Computed values

With r²SCAN+U, we obtain for a (130)-oriented surface of CaTi2O4 (Cmcm) (CaO-terminated, with 2 O beneath) a vertical relaxation of surface oxygen (negative towards the centre of the slab) of 0.13 angstrom and a vertical relaxation of surface calcium (negative towards the centre of the slab) of -0.07 angstrom.